Computed values

According to DFT-HSE06, La3 Lu1 S6 (P3m1) has a formation energy per atom of -2.28 eV per atom.

At the DFT-r2SCAN level, Mo1 O6 Rb1 Te1 (P312) ([0001] axis strained by +1%, remaining dimensions unchanged) shows a mean nearest-neighbour distance of 2.065 Å, a smallest first-neighbour distance of oxygen of 1.948 Å and a maximum first-shell bond length around oxygen of 1.977 Å.

At the DFT-r2SCAN level, B2 RuAl (Pm-3m) (-1.5% uniaxial strain along [111]) shows a density of electronic states g(E) within roughly 0.2 eV on either side of the Fermi level of 0.740 states/eV per atom, a mean Fermi velocity ⟨v_F⟩ of 5.902 10⁵ m/s, a directionally averaged bare plasma frequency of 8.069 eV, a free-carrier plasma energy in the ab plane of 8.033 eV, an intraband plasma frequency ω_p (E ∥ c) of 8.141 eV and a direction-averaged ρλ of 5.544 10⁻¹⁶ Ω m².

At the LAK level, Cu5 Sb1 Ti1 (P4/mmm) shows a theoretical band gap E_g of 0.00 eV.